Computed values

HSE06 predicts that wurtzite Al0.75Sc0.25N with Be on 4.17% of the cation sites and O on 4.17% of the anion sites (stress-free, one quasi-random Al34Sc12Be2N46O2 cell, single domain) (remark: not checked against measurements) has a piezoelectric constant e33 of 2.32 C/m², a piezoelectric constant e31 of -0.67 C/m², a piezoelectric constant e15 of -0.24 C/m² and a piezoelectric constant e31,f of a clamped film of -1.91 C/m².
r2SCAN gives the polar Pca2₁ phase of ZrO₂ with 9.38 cat.% Ba and compensating vacancies on 4.69% of O sites (stress-free, one Zr₂₉Ba₃O₆₁ SQS, monodomain, 1 = long axis, 3 = polarization direction with fluorite as the nonpolar reference) (remark: not checked against measurements; the polar phase is strongly distorted) a piezoelectric constant e33 of -1.04 C/m², a piezoelectric constant e31 of -0.28 C/m², a piezoelectric constant e32 of -1.17 C/m², a piezoelectric constant e15 of 0.19 C/m² and a piezoelectric constant e24 of 0.44 C/m².
HSE06 gives La-doped wurtzite Al₀.₆₇Sc₀.₃₃N with La on 12.5% of cation sites (0 GPa, Al₂₆Sc₁₆La₆N₄₈ quasirandom supercell, single configuration, one polar domain) (remark: not checked against measurements) a piezoelectric constant e33 of 2.19 C/m², a piezoelectric constant e31 of -0.70 C/m², a piezoelectric constant e15 of -0.38 C/m² and a piezoelectric constant e31,f of a clamped film of -1.95 C/m².
PBEsol predicts that wurtzite Al0.75Sc0.25N with La on 16.7% of the cation sites ((0001) film at 0% biaxial strain, one quasi-random Al28Sc12La8N48 cell, single domain) (remark: not checked against measurements) has a piezoelectric constant e33 of 2.16 C/m², a piezoelectric constant e31 of -0.71 C/m², a piezoelectric constant e15 of -0.57 C/m² and a piezoelectric constant e31,f of a clamped film of -1.97 C/m².
PBEsol gives the polar Pca2₁ phase of ZrO₂ with 6.25 cat.% Ga and compensating vacancies on 1.56% of O sites (stress-free, one Zr₃₀Ga₂O₆₃ SQS, monodomain, 1 = long axis, 3 = polarization direction with fluorite as the nonpolar reference) (remark: not checked against measurements) a piezoelectric constant e33 of -1.23 C/m², a piezoelectric constant e31 of -1.10 C/m², a piezoelectric constant e32 of -1.85 C/m², a piezoelectric constant e15 of -0.22 C/m² and a piezoelectric constant e24 of 1.04 C/m².
r2SCAN+rVV10 gives polar orthorhombic (Pca21) ZrO2 with V on 12.5% of the cation sites and N on 6.25% of the anion sites (stress-free, one quasi-random Zr28V4O60N4 cell, single domain, axis 1 the long one and 3 along the polarization as counted from fluorite) (remark: not checked against measurements; the polar phase is strongly distorted; a more distorted form of the stress-free polar phase is lower) a piezoelectric constant e33 of -1.67 C/m², a piezoelectric constant e31 of -2.12 C/m², a piezoelectric constant e32 of -1.60 C/m², a piezoelectric constant e15 of -0.30 C/m² and a piezoelectric constant e24 of 0.83 C/m².
r2SCAN+rVV10 predicts that titanium-doped ZrO₂ in the polar Pca2_1 phase, Ti on 6.25% of cation sites (biaxially strained (-3%) (001) film, one Zr₃₀Ti₂O₆₄ special quasi-random supercell, monodomain state, direction 1 the long axis and direction 3 the polar axis, with P measured from fluorite) (remark: not checked against measurements; functionals disagree widely) has a piezoelectric constant e33 of -0.52 C/m².
LDA gives polar orthorhombic (Pca21) HfO2 with Ce on 6.25% of the cation sites ((111) film at 0% biaxial strain, one quasi-random Hf30Ce2O64 cell, single domain, axis 1 the long one and 3 along the polarization as counted from fluorite) (remark: not checked against measurements) a piezoelectric constant e33 of -1.51 C/m², a piezoelectric constant e31 of -1.22 C/m², a piezoelectric constant e32 of -1.35 C/m², a piezoelectric constant e15 of -0.11 C/m² and a piezoelectric constant e24 of 0.72 C/m².
r2SCAN gives polar orthorhombic (Pca21) ZrO2 with Be on 3.12% of the cation sites and compensating vacancies on 1.56% of the O sites ((111) film at -2% biaxial strain, one quasi-random Zr31BeO63 cell, single domain, axis 1 the long one and 3 along the polarization as counted from fluorite) (remark: not checked against measurements) a piezoelectric constant e33 of -2.18 C/m², a piezoelectric constant e31 of -1.37 C/m², a piezoelectric constant e32 of -1.92 C/m², a piezoelectric constant e15 of -0.13 C/m² and a piezoelectric constant e24 of 0.68 C/m².
PBEsol predicts that polar orthorhombic (Pca21) HfO2 with Mg on 3.12% of the cation sites and compensating vacancies on 1.56% of the O sites ((111) film at -3% biaxial strain, one quasi-random Hf31MgO63 cell, single domain, axis 1 the long one and 3 along the polarization as counted from fluorite) (remark: not checked against measurements) has a piezoelectric constant e33 of -1.85 C/m², a piezoelectric constant e31 of -0.97 C/m², a piezoelectric constant e32 of -1.53 C/m², a piezoelectric constant e15 of -0.12 C/m² and a piezoelectric constant e24 of 0.75 C/m².
HSE06 predicts that wurtzite Al0.67Sc0.33N with Hf on 6.25% of the cation sites and compensating vacancies on 2.08% of the cation sites (stress-free, one quasi-random Al28Sc16Hf3N48 cell, single domain) (remark: not checked against measurements) has a piezoelectric constant e33 of 2.70 C/m², a piezoelectric constant e31 of -0.65 C/m², a piezoelectric constant e15 of -0.19 C/m² and a piezoelectric constant e31,f of a clamped film of -2.53 C/m².
PBEsol predicts that Sc-doped wurtzite AlN with Sc on 27.1% of cation sites ((0001) growth plane, 0% biaxial strain, one quasi-random Al₃₅Sc₁₃N₄₈ simulation cell, free of domain walls) (remark: not checked against measurements) has a piezoelectric constant e33 of 2.37 C/m², a piezoelectric constant e31 of -0.75 C/m², a piezoelectric constant e15 of -0.27 C/m² and a piezoelectric constant e31,f of a clamped film of -2.16 C/m².
LDA predicts that polar orthorhombic (Pca21) ZrO2 with Y on 6.25% of the cation sites and Nb on 6.25% of the cation sites ((001) film at -2% biaxial strain, one quasi-random Zr28Y2Nb2O64 cell, single domain, axis 1 the long one and 3 along the polarization as counted from fluorite) (remark: not checked against measurements) has a piezoelectric constant e33 of -1.23 C/m², a piezoelectric constant e31 of -0.64 C/m², a piezoelectric constant e32 of -1.84 C/m², a piezoelectric constant e15 of 0.01 C/m² and a piezoelectric constant e24 of 0.97 C/m².
PBEsol predicts that wurtzite-type AlN with zinc substituted on 16.7% and hafnium on 16.7% of the cation sites ((0001) growth plane, +2% biaxial strain, one quasi-random Al₃₂Zn₈Hf₈N₄₈ simulation cell, free of domain walls) (remark: not checked against measurements) has a piezoelectric constant e33 of 2.89 C/m², a piezoelectric constant e31 of -0.58 C/m², a piezoelectric constant e15 of -0.19 C/m² and a piezoelectric constant e31,f of a clamped film of -2.32 C/m².
LDA gives Ga- and Ta-codoped o-Hf₀.₅Zr₀.₅O₂ (Pca2₁), Ga at 12.5% and Ta at 12.5% of the cation sublattice (stress-free, one Hf₁₂Zr₁₂Ga₄Ta₄O₆₄ SQS, monodomain, 1 = long axis, 3 = polarization direction with fluorite as the nonpolar reference) (remark: not checked against measurements; functionals disagree widely) a piezoelectric constant e33 of -1.86 C/m².
r2SCAN+rVV10 predicts that the polar Pca2₁ phase of ZrO₂ with 6.25 cat.% Al and compensating vacancies on 1.56% of O sites (biaxially strained (-1%) (111) film, one Zr₃₀Al₂O₆₃ special quasi-random supercell, monodomain state, direction 1 the long axis and direction 3 the polar axis, with P measured from fluorite) (remark: not checked against measurements; the polar phase is strongly distorted; functionals disagree widely) has a piezoelectric constant e33 of -2.24 C/m².